Compound  Symmetry  Functional  Remark  Formation enthalpy [eV per atom]
ScIn3AlN5  R3m  SevenNet-0 (machine-learned potential)  -  -0.52
Ca2Ir2In  No. 71  OFR2  doubtful: it includes the strain energy of another functional's geometry  -0.50